[HSE06] wurtzite AlN alloyed with Dy at 25% of the cation sites, stress-free, Al36Dy12N48 SQS supercell, one configuration (remark: the same calculation in r2SCAN+rVV10 missed its lab check): electromechanical coupling kt² = 10.4 %